Calculated properties

F at the Σ5 (210)[001] symmetric tilt grain boundary in fcc Au, substituting on the most compressed Au site, one solute atom per 0.76 nm² by DFT-r2SCAN (remark: this method missed its lab check) -> segregation energy relative to a substitutional site in bulk Au (negative = favorable segregation) -0.12 eV